First-principles data

bare monoclinic HfO2(-111), F atom (bonded to S, and to Hf of the surface) of intact adsorbed SF6, coverage 0.76 per nm² by HSE06 ΔSCF on r²SCAN+rVV10 geometries (remark: its lab check passed, but had no case like this; less sure, as electrons probably drifted into a level that the hole pulls down) => F 1s XPS binding energy referred to the vacuum level of the surface before adsorption and calibrated to a single measured peak 694.21 eV
CH2CH(C)O* → CH2CHO* + C* on Mo(321) by rev-vdW-DF2 (remark: this method missed its lab check) => activation energy (Ea) relative to the adsorbed reactant state 0.57 eV
amorphous Si3N4 with 4.3 NH2 and 4.3 NH per nm², reaction N-H* + HfCp(NMe2)3 → N-Hf(C5H5)(NMe2)2* + HNMe2 (HfCp(NMe2)3 = (cyclopentadienyl)tris(dimethylamido)hafnium) at a full inhibitor layer of methanesulfonic acid (bound by MeSO3H + NH2* → CH3SO3* + NH3; 3.4 per nm²), less one molecule per cell,, 1.16 nm² cell, gas at 10 Pa by transition-state theory on HSE06-D3(BJ)//r²SCAN+rVV10 (remark: not checked against measurements; a spectator ligand has slipped on or left its metal; its edge-sharing tetrahedra may be unusually reactive; no saddle was found; one patch of a glass that a learned potential made; the products lie above the transition state; the slab has a lower form; with estimated vibrations) => base-10 logarithm of the per-site net rate in s⁻¹ at 150 °C, assuming no competing reactions -16.8, base-10 logarithm of the per-site net rate in s⁻¹ at 250 °C, assuming no competing reactions -14.4, base-10 logarithm of the per-site net rate in s⁻¹ at 350 °C, assuming no competing reactions -12.8
borophosphosilicate glass with three B and two P to 14 Si (modelled as Si28B6P4O75), one CO2 molecule, at one cell's bottleneck, in a ring of 5 Si, 1 B, 1 P and 7 O atoms, centred 2.19 Å from the nearest atom of the undisturbed glass, closest contact O to B 2.41 Å, at the transition state by r²SCAN+rVV10 (remark: the glass is a bond-switching model) => 7th highest guest harmonic frequency in the frozen-host approximation 170 cm-1, 8th highest guest harmonic frequency in the frozen-host approximation 160 cm-1
initially bare Si0.5Ge0.5(100), with buckled dimers (p(2×2)), after adsorbing 16.3 F per nm², simulation cell with a 1.23 nm² cross-section parallel to the surface by rev-vdW-DF2//r²SCAN+rVV10 (remark: a rebuilt layer, which a real surface needn't reach; one random arrangement of the alloy; r2SCAN+rVV10 missed its lab check on level shifts) => vacuum-level shift ΔE_vac from the unmodified surface, with the slab-interior potential as reference 1.24 eV
wurtzite-structure Al0.67Sc0.33N with 6.25% cation-site occupancy by silicon and 2.08% charge-compensating metal-site vacancies, fully relaxed Al28Sc16Si3N48 supercell, one special quasi-random structure by r²SCAN (remark: the same calculation in r2SCAN+rVV10 missed its lab check) => k_t² 17.8 %
gas-phase dissociation MoCp(OH)2⁺ → Mo(OH)2⁺ + Cp by ωB97M-V//ωB97X-D3(BJ) (remark: not checked against measurements; a ground state's spin is unsure) => dissociation energy at 0 K 4.43 eV
single gas-phase pair of neutral Ne and Y atoms, pair energy minus the sum of the isolated-atom energies, lowest state found by scalar-relativistic Hartree-Fock (remark: not checked against measurements) => potential energy of interaction with the atoms 3 Å apart 0.209 eV, potential energy of interaction with the atoms 3.25 Å apart 0.139 eV
stepped (000-1) surface of 4H-SiC (bilayer step height), all other surface sites capped by H, reaction H(g) + NH2* → NH* + H2(g) (abstraction by a radical) at a surface Si atom at a step's edge, Si-H at a neighbouring site, 2.62 nm² periodic surface cell by HSE06-D3(BJ)//r²SCAN+rVV10 (remark: not checked against measurements) => reaction energy after desorption of the gaseous product, relative to the separated reactants 0.34 eV
gas-phase dissociative ionization e⁻ + Ti(C5Me5)(OMe) → Ti(OMe) + C5Me5⁺ + 2 e⁻ by B2GP-PLYP-D3(BJ)//ωB97X-D3(BJ) (remark: not checked against measurements; a ground state's spin is unsure) => thermochemical reaction threshold ΔE(0 K) 11.29 eV
P21/c-phase HfO2 with 3.12% of the cation sites taken by Sc and 1.56% of the anion sites taken by F, fully relaxed Hf31ScO63F supercell, one special quasi-random structure by r²SCAN+rVV10 => ECN of F 2.9, mean bond length at F sites 2.178 Å
clean (110)-oriented RuAl surface, Cr atom (in C5CrO5; bonded to 5 C and O, and to 2 Al of the surface) of reacted Cr(CO)6 (split into C5CrO5 (on Al and Ru) and CO (on Al and Ru)), adsorbed at a surface density of 1.00 × 10¹⁴ per cm² by PBEsol ΔSCF on r²SCAN+rVV10 geometries (remark: its lab check passed, but had no case like this; its calibration, in a metal, may not carry over; other products may be lower; less sure for a transition metal in a compound) => EB(Cr 2p3/2) (EF = 0, calibrated to one experimental line) 573.88 eV
W on Ga's site with added H near the interface of amorphous SiO2 on amorphous InGaZnO4, 2.7 Å into the amorphous InGaZnO4 from interface 1 by HSE06 (remark: one site in one model; includes a wider rearrangement of the stack; an unsure charge correction; the passivant doesn't stay bonded at the defect; its depth differs with its charge; not checked against measurements) => binding energy of H relative to a free H atom (positive if bound), Fermi level at the VBM of amorphous InGaZnO4 5.39 eV, binding energy with respect to atomic H (positive = exothermic binding) at EF = EV + Eg/2 of amorphous InGaZnO4 4.08 eV, H binding energy with EF at the conduction band edge of a-InGaZnO4 (free-atom reference, positive = bound) 2.77 eV
Si2H6 adsorbed on bare α-quartz SiO2(0001), closed by siloxane bridges, coverage 0.70 per nm², intact by r²SCAN+rVV10 => smallest interatomic distance between non-bonded adsorbate H and surface Si atoms 3.11 Å, largest Δr(Si–Si) upon adsorption 0.004 Å, largest Si-H bond length change upon adsorption -0.003 Å
Cl adatom on clean α-Al2O3(1-102), adsorbate surface density 0.82 × 10¹⁸ m⁻² by HSE06-D3//r²SCAN+rVV10 (remark: not checked against measurements) => binding energy to the surface (negative if bound) -1.30 eV, adsorption energy referenced to half a gas-phase Cl2 molecule 0.01 eV
wurtzite AlN with Lu on 16.7% of the cation sites, (0001) film at -3% biaxial strain, one quasi-random Al40Lu8N48 cell, uniform polarization reversal through the layered hexagonal structure by LDA (remark: not checked against measurements) => barrier height for polarization switching 596.0 meV per formula unit, total energy change on polarization reversal with the dopant configuration frozen 4.1 meV per formula unit, Ps along c (ΔP/2) 139.5 μC/cm2
gas-phase reaction CH2F2 → CH2F + F by ωB97M(2)//PBE0-D3(BJ) => bond dissociation energy at 298 K (as an enthalpy) 496.0 kJ/mol
CHNH adsorbed on Co/Si-terminated CoSi(100) by optB88-vdW//rev-vdW-DF2 (remark: the same calculation in rev-vdW-DF2 missed its lab check) => energy of formation from CH4(g), NH3(g) and H2(g) 1.13 eV
Al at the Σ11 [1-10] symmetric tilt grain boundary with (113) boundary plane in fcc Rh, taking the place of rhodium atoms, 1.19 solute atoms per square nanometre by PBEsol + Landauer transport (remark: the same calculation in r2SCAN missed its lab check on pure metals' clean boundaries; may not be converged) => added area-specific resistance vs. the undoped boundary 0.052 fΩ m², AR 0.253 fΩ m², mean reflection coefficient for electrons 37.3 %, conductance per area from the Landauer formula 1.473 ×10¹⁵ S/m²
Hf in P63/mmc, N migration by the interstitial mechanism, at the highest saddle for diffusion in three dimensions, N next to 3 Hf by r²SCAN => Bader charge on N -1.74 e, N Bader volume 12.7 Å³
one vanadium atom on an unsupported 1T-phase SnS2 monolayer with one sulfur vacancy on the upper side, transition state for permeation through the layer by r²SCAN+rVV10 => sheet distortion energy (E_dist) 1.40 eV
titanium trialuminide in I4/mmm, freestanding 1.07 nm (001) film, D022 structure, 5 atomic layers, both faces Al-terminated, 300 K, current along [110] by r²SCAN (remark: not checked against measurements) => width-normalised Sharvin conductance GSh/W 5.30 G₀/nm, Sharvin conductance per unit area 0.384 ×10¹⁵ S/m², ballistic conductance per unit area normalised by its bulk value 0.777, relative conductivity σ/σ_bulk (constant-τ approximation, same τ for both) 0.522
indium gallium zinc oxide in P2/m, vacancy–Ga complex (V_Zn–Ga_Zn), Ga and Zn ordered in rows, charge 0, spin 1/2, about Cs symmetry, nucleus: In with 6 O at 2.13 to 2.24 Å, 2.22 Å from the atom with the most spin, mean of 2 alike by DD-PBE0 on HSE06 geometries (remark: this charge is never the stable one; the isotropic part lacks core polarization) => isotropic part of the ¹¹⁵In hyperfine interaction -165 MHz, ¹¹⁵In dipolar hyperfine coupling T (A∥ = A_iso + 2T) 1.19 MHz
single gas-phase pair of neutral Br and Hf atoms, pair energy minus the sum of the isolated-atom energies, lowest state found by scalar-relativistic CCSD(T) (remark: not checked against measurements; lacks spin-orbit coupling, which matters here) => potential energy of interaction with the atoms 1.1 Å apart 131.3 eV, potential energy of interaction with the atoms 1.2 Å apart 86.23 eV, potential energy of interaction with the atoms 1.3 Å apart 56.99 eV, potential energy of interaction with the atoms 1.4 Å apart 36.69 eV, potential energy of interaction with the atoms 1.5 Å apart 23.08 eV, potential energy of interaction with the atoms 1.6 Å apart 13.82 eV
O vacancy in amorphous In–Ga–Zn–O with a cation ratio In:Ga:Zn of 3:1:1, simulation cell of 168 atoms, sample ID 8 by HISS + transition-state theory with r²SCAN prefactors (remark: a learned potential made the glass; not checked against measurements) => log10(D [cm²/s]) (q = +2, T = 100 °C) -26.5, log10(D [cm²/s]) (q = +2, T = 200 °C) -21.4, log10(D [cm²/s]) (q = +2, T = 300 °C) -18.1, log10(D [cm²/s]) (q = +2, T = 400 °C) -15.7
the intermediate in the aqueous cleavage of the Si-N bond of Si(NHSiH3)2(OH)-NHSiH3 (a cluster model of silicon nitride) by NH3, 3 further explicit waters, etchant at 1 mol/L, associative path; at this point: adduct by ωB97M-V/SMD//B3LYP-D4 => Wiberg bond index of the Si–N bond to the leaving group 0.36, IAO partial charge of the central Si 1.71 e, intrinsic atomic orbital (IAO) charge of the departing nitrogen -0.93 e
gas-phase oxidative addition Ir(C2H4)(acac) + SiH4 → IrH(C2H4)(SiH3)(acac), acac: acetylacetonate by r²SCAN-D4//ωB97X-D3(BJ) (remark: the same calculation in ωB97M-V missed its lab check on transition metals' reaction enthalpies) => molar reaction enthalpy ΔrH at T = 298 K -245.1 kJ/mol
NH/RhAl(110), Al/Rh-terminated surface, 1.01 nm² of surface per periodic cell by RPBE//rev-vdW-DF2 (remark: not checked against measurements; the surface itself rearranges) => mean energy of formation per adsorbate from NH3(g) and H2(g) at 8.9 per nm² 0.47 eV, mean energy of formation per adsorbate from NH3(g) and H2(g) at 9.9 per nm² 0.54 eV, mean energy of formation per adsorbate from NH3(g) and H2(g) at 11.9 per nm² 0.76 eV, mean energy of formation per adsorbate from NH3(g) and H2(g) at 12.9 per nm² 0.90 eV
gas-phase insertion reaction of SiH2 with GeCl4 giving GeCl3SiH2Cl by PW6B95-D3(BJ)//ωB97X-D3(BJ) => molar reaction enthalpy ΔrH at T = 298 K -280.9 kJ/mol
Cl atom transfer from adsorbed SiClN(CH3)2 to the Si-terminated NbSi2(10-12) surface, leaving SiN(CH3)2* by rev-vdW-DF2 => breaking Si-Cl bond distance at the TS 2.52 Å, ν‡ (magnitude of the imaginary frequency, fixed slab) 81 cm-1, net QTAIM charge on the adsorbate in the transition state -0.55 e, zero-point energy contribution to the forward activation barrier -0.04 eV
ZrCl4 on fluorinated wurtzite ZnO(10-10) with 11.9 F/nm², coverage 0.75 per nm², reacted: split into ZrF2Cl3 (with F2 from the surface, on O and Zn) and Cl (on Zn), 1 Zr-Cl bond opened by rev-vdW-DF2//r²SCAN+rVV10 (remark: not checked against measurements; the surface is metastable, as it has a lower form; other products may be lower) => reaction energy for chemisorption from the gas, with reaction at the surface (negative = exothermic) -2.01 eV
amorphous 10:1:1 indium-gallium-zinc oxide, In atom (bonded to 6 O at 2.11 to 2.62 Å), sample 3, generated by quenching, no defect introduced by LAK on r²SCAN geometries (remark: such values missed their lab check, which had only other elements; a learned potential made the glass; the sign means little, as η is near 1) => quadrupole coupling constant C_Q of ¹¹⁵In -118 MHz